Computed values

Q: What does transition-state theory on rev-vdW-DF2//r2SCAN+rVV10 (no better than guessing on published processes) give for the initial uptake of MoO2Cl2 after the inhibitor butanoic acid (100 Pa; a full layer wherever it stays) on bare Mo(110) versus amorphous Si3N4 with surface densities of 4.3 nm⁻² NH2 and 4.3 nm⁻² NH (precursor at 10 Pa) (remark: this method missed its lab check on sticking probabilities; first steps on ideal surfaces, not a film's selectivity; one patch of a glass that a learned potential made; the slab has a lower form; this approach missed its lab check on selectivity)?
A: The log10 of the uptake selectivity for Mo(110) over Si3N4 (ratio of rates) at 250 °C is 6.6.